Computed values

r2SCAN on HSE06 geometries predicts that interstitial Ag in α-Al2O3 [R-3c] (charge +2, spin 1/2, about Ci symmetry, nucleus: Al with 6 O at 1.79 to 2.10 Å, 2.3 Å from the atom with the most spin, mean of 2 alike) has a ²⁷Al nuclear quadrupole coupling constant (NQCC) of -1.17 MHz and a site spin magnetisation (Voronoi-cell integration) of -0.005 electrons.